Simulation summary

We ran PBE0-D3(BJ)/SMD//B3LYP-D4 on the breaking of the Ga-O bond in [Ga(OH)₃-OSi(OH)₃]⁻ (a model cluster for gallium silicate) by HCl in aqueous solution (3 additional explicit water molecules, 1 M pre-associated etchant, alternative to the lowest pathway found, incoming group binds to the metal first) (remark: this method missed its lab check; the vibrations don't confirm a saddle; the metal has fewer neighbors than in many solids, so may react far more easily than its film; the metal may hold too few waters; ωB97M-V's barriers on metals are below measured ones; forms with a further bridge, which can be much lower, were left out) and found that its Gibbs energy barrier at 25 °C (largest rise from the reactants or any minimum reached first) is 55.9 kJ/mol.
We ran r2SCAN+rVV10 + SOC on S on P's site in free-standing monolayer phosphorene (remark: such values missed their lab check) and found that its transition level above valence band (+1/0) is 0.00 eV, its transition level below conduction band (+1/0) is 1.03 eV, its transition level relative to the vacuum level (+1/0) is -5.19 eV, its transition level above valence band (0/-1) is 1.12 eV, its transition level below conduction band (0/-1) is -0.09 eV and its transition level relative to the vacuum level (0/-1) is -4.07 eV.
We ran PBEsol on rescaled r2SCAN geometries on a free-standing [110] NW (diameter 0.61 nm) of ZrN [Fm3̄m] (periodic Zr₄N₄ cell of 8 atoms, current parallel to the wire, at 300 K) (remark: not checked against measurements; gapped, so only thermal carriers conduct and the value is very unsure) and found that its ballistic conductance is 0.145 G₀, its ballistic conductance per cross-sectional area is 0.0382 ×10¹⁵ S/m², its ratio to the bulk's ballistic conductance per area is 0.0334 and its ratio to the bulk's conductivity (at the same constant relaxation time) is 0.0053.
We ran a mean-field microkinetic model on r2SCAN+rVV10//rev-vdW-DF2 (worse than guessing on published processes) on thermal atomic layer deposition of RhSi from Rh(CH₂CHCH₂)₃ and then SiH₂I₂ on the silicon-terminated RhSi(011) surface (MnP structure, b < a < c) (doses: 10 Pa for 2 s then 100 Pa for 10 s, with 5 s purges) (remark: this model missed its lab check; growth from the precursor alone may be false; the precursor already loosens a ligand as it lands; the model has no sink for the precursor's carbon, so any that stays limits growth; unlimited, CVD-like growth from an endless supply of gas, with solid C favoured) and found that its net Rh growth per cycle (400 °C) is 4.5 atoms/nm² and its net Si growth per cycle (400 °C) is 6.0 atoms/nm².
We ran unimolecular rate theory on r2SCAN-D4//PBE0-D3(BJ) on gaseous NbCl5 (10 Pa in N₂ carrier gas at 100 Pa) (remark: the same calculation in ωB97M-V missed its lab check on main-group rates) and found that its log10 of an upper bound on the total one-step unimolecular decomposition rate in s⁻¹ (100 °C) is -24.9, its log10 of an upper bound on the total one-step unimolecular decomposition rate in s⁻¹ (200 °C) is -16.0, its log10 of an upper bound on the total one-step unimolecular decomposition rate in s⁻¹ (300 °C) is -10.3, its log10 of an upper bound on the total one-step unimolecular decomposition rate in s⁻¹ (400 °C) is -6.4 and its temperature at which an upper bound on the total one-step unimolecular decomposition rate reaches 0.01 s⁻¹ is 585 °C.
When polar orthorhombic (Pca21) HfO2 with Y on 6.25% of the cation sites and compensating vacancies on 1.56% of the O sites ((001) film at -1% biaxial strain, one quasi-random Hf30Y2O63 cell) is calculated with r2SCAN+rVV10, the mean Born effective charge of Y is 3.97 e, the mean Born effective charge of Hf is 5.17 e and the mean Born effective charge of O is -2.59 e.
We ran HSE on a C dangling bond (backed by three Si, a C adatom over a second-layer C) near the interface of SiO2 on the polar faces of 4H-SiC (model 2) (a-SiO₂, 0.4 Å from interface 1 with the Si-terminated (0001) face of 4H-SiC) (remark: one site in one model; this method missed its lab check) and found that its transition level above valence band of 4H-SiC (+1/0) is 2.53 eV.
We ran HSE on As(Hf) in monoclinic HfO₂ (charge 0, spin 1/2, about C1 symmetry, nucleus: O with 1 As at 1.80 Å and 2 Hf at 2.16 to 2.21 Å, 1.8 Å from the atom with the most spin) (remark: this charge is never the stable one) and found that its isotropic ¹⁷O hyperfine coupling a is -43.9 MHz, its axial ¹⁷O hyperfine coupling b (A∥ = a + 2b) is -17.0 MHz, its quadrupole coupling eQVzz/h of ¹⁷O is -7.25 MHz, its field-gradient asymmetry η is 0.27, its net spin on the atom (in its Voronoi cell) is 0.098 electrons and its net s spin on the atom (in its PAW sphere) is 0.006 electrons.
We ran r2SCAN+rVV10 on the reaction Hf(NMe2)4 → Hf(NMe2)3* + NMe2* (Hf(NMe2)4 = tetrakis(dimethylamido)hafnium) at a full inhibitor layer of pyridine (bound by pyridine → C5H4N* + ½ H2; 4.6 per nm²), less one molecule per cell, on bare (110) face of molybdenum (1.54 nm² supercell) and found that its reacting Hf-N distance at the transition state is 2.70 Å and its reacting N-Mo distance at the transition state is 2.20 Å.
We ran ωB97M-V//ωB97X-D3(BJ) on anion fragmentation (Ru(CO)₄(PF₃)⁻ → Ru(CO)₄ + PF₃⁻, gas phase) (remark: not checked against measurements) and found that its dissociation energy at 0 K is 2.55 eV.
We ran r2SCAN on HSE06 geometries on the Pt(Si)–N(Si) pair in Si-I (charge 0, spin 1/2, about C1 symmetry, nucleus: Si with 4 Si at 2.35 to 2.37 Å, 3.83 Å from the atom with the most spin) (remark: this charge is never the stable one) and found that its net spin on the atom (in its Voronoi cell) is 0.043 electrons.
When near-interface trivalent silicon (two N back bonds, one O back bond), Si₄O₅N₂ on Si(001) (1.9 Å into the amorphous Si4O5N2 from interface 1, total charge 0, reaction: Si• + NH3 → Si-NH2 + H) is calculated with RPBE + transition-state theory with a kT/h prefactor (remark: one path at one site in one model; the bonds that change differ from those named; the released atom ends up bonded, not free; not checked against measurements), the log10 of the zero-point-corrected reverse rate per second (at 125 °C) is 2.6 and the log10 of the zero-point-corrected reverse rate per second (at 400 °C) is 7.1.
We ran r2SCAN-D4//ωB97X-D3(BJ) on the gas-phase reaction e + LuI₃ → LuI₂ + I⁺ + 2e (remark: not checked against measurements; includes a large, rough spin-orbit shift) and found that its thermochemical threshold energy at 0 K is 14.22 eV.
When C₂H₄ → C₂H₃ + H (gas phase) (parent molecule: ethylene) is calculated with B2GP-PLYP-D3(BJ)//ωB97X-D3(BJ) (remark: not checked against measurements), the bond dissociation energy at 0 K is 4.64 eV.
When the breaking of the Ge-Ge bond by HF in aqueous solution (SiGe modeled as the cluster Ge(GeH₃)(SiH₃)(OH)-GeH₃) (3 additional explicit water molecules, 1 M etchant, direct pathway without adduct formation) is calculated with ωB97M-V/SMD//B3LYP-D4 (remark: this method missed its lab check; the change with temperature is unreliable; ωB97M-V's barriers for Ge and SiGe are far above those from measured etch rates), the Gibbs energy barrier at 80 °C (largest rise from the reactants or any minimum reached first) is 141.1 kJ/mol and the log10 of the Eyring rate per bond in s⁻¹ (80 °C, 1 mol/L of etchant) is -8.0.
When the post-reactive complex for MoF₆ + AlCl₃ → MoClF₅ + AlCl₂F (ligand exchange, gas phase) (calculated as a singlet) is calculated with PW6B95-D3(BJ)//ωB97X-D3(BJ) (remark: not checked against measurements), the enthalpy at 298 K relative to the separated reactants is -77.0 kJ/mol.
When [Pd(H₂O)₄]^2+ + NH₂OH <=> [Pd(NH₂OH)(H₂O)₃]^2+ + H₂O (aqueous) (ligand, in any protonation state: hydroxylamine) is calculated with r2SCAN-D4/SMD//B3LYP-D4 with 12 explicit outer waters (remark: the same calculation in ωB97M-V/SMD missed its lab check; the method's mean absolute error on like measurements is 1.9 log units; a structure keeps a stray imaginary mode), the log10 of the binding constant at 25 °C is 11.8.
When (Mg, Zr)-codoped w-Al₀.₇₅Sc₀.₂₅N with Mg on 8.33% and Zr on 8.33% of cation sites (0 GPa, Al₂₈Sc₁₂Zr₄Mg₄N₄₈ quasirandom supercell, single configuration) is calculated with GGA-PBEsol (remark: the same calculation in r2SCAN+rVV10 missed its lab check), the optical permittivity perpendicular to c is 5.59 and the optical permittivity along c is 5.96.
When an O atom (bonded to 2 In and 2 Zn; to 2 In and 1 Zn without the defect; 2.74 Å from the defect) at interstitial H (charge -1; as H on metal; nearest metals In at 1.8 Å, In at 2.1 Å, Zn at 2.9 Å, In at 3.4 Å and In at 3.5 Å) in low-density amorphous InGaZnO₄ (5.53 g/cm³) is calculated with HSE06 on r2SCAN geometries (remark: such values missed their lab check; a learned potential made the glass; usually not the lowest form at this charge), the quadrupole coupling C_Q of ¹⁷O is -3.90 MHz.
When an In atom (bonded to 6 O; 2.97 Å from the defect) at an O vacancy holding one H (charge +1; as H on metal; the missing O was bonded to 3 In; nearest metals In at 2.1 Å, In at 2.3 Å, In at 2.5 Å, In at 3.1 Å and In at 3.2 Å) in amorphous In-Zn oxide (In:Zn = 5:1) is calculated with LAK on r2SCAN geometries (remark: such values missed their lab check, which had only other elements; a learned potential made the glass), the quadrupole coupling C_Q of ¹¹⁵In is 199 MHz.
When F on O's site in amorphous In-Ga-Zn oxide (In:Ga:Zn = 2:1:1) (mean over sites, Fermi level at the conduction band minimum, against ½F2 and ½O2) is calculated with r²SCAN (remark: a learned potential made the glass; not checked against measurements; some sites trap no further electrons), the formation energy (charge +1) is -1.08 eV.
When tetragonal P42/nmc Hf₀.₅Zr₀.₅O₂ co-doped with Ta on 3.12% of cation sites and N on 1.56% of anion sites (0 GPa, Zr₁₆Hf₁₅TaO₆₃N quasirandom supercell, single configuration) is calculated with GGA-PBEsol (remark: the same calculation in r2SCAN+rVV10 missed its lab check), the energy relative to the polar Pca21 phase is 51.0 meV per formula unit.
When a water molecule taken up intact or as two OH groups by an amorphous oxide of indium, gallium and zinc in the atomic ratio 1:1:4 (at a site beside a void where it rests at charge 0 as two hydroxyls, with O bonded to Zn at 2.06 Å, Zn at 2.07 Å, Zn at 2.14 Å, and O bonded to Ga at 2.02 Å, Zn at 2.03 Å, Zn at 2.24 Å) is calculated with HSE (remark: a learned potential made the glass; not checked against measurements, and a related check on crystals missed; one site in one model), the energy as two hydroxyls less that as the whole molecule is -0.60 eV.
We ran B3LYP-D4/C-PCM with 12 explicit outer waters on [Zn(C₂H₅O₇P₂)(H₂O)₄]⁻(aq) (octahedral, singlet, ligand bound by 2 phosphoryl O, protonated at alcohol O and phosphoryl O; ligand, in any protonation state: 1-hydroxyethane-1,1-diphosphonate) and found that its mean bond length from Zn to the ligand's phosphoryl O is 2.109 Å, its mean bond length from Zn to water is 2.150 Å, its number of hydrogen bonds donated to the outer waters is 5 and its number of hydrogen bonds accepted from the outer waters is 9.